{"compound": "Cd2SSe", "space_group": "I41/amd", "method": "optB88-vdW", "formation enthalpy [eV per atom]": -0.6}